Computed values

Compound & Symmetry & Functional & Result \\
\hline
K$_{2}$CdBr$_{3}$Cl & Immm, #71 & r²SCAN+rVV10 & EFG tensor eigenvalue V$_{zz}$ for Cl 10.8 ×10²¹ V/m²; chlorine electric field gradient (EFG) asymmetry parameter 0.23; magnitude of C$_{Q}$(Cl) 21.3 MHz; highest Cl NQR frequency 10.8 MHz \\
Li$_{4}$(O$_{2}$)$_{9}$ & P2$_{1}$/c, #14 & HSE06 & calculated band gap 0.9 eV \\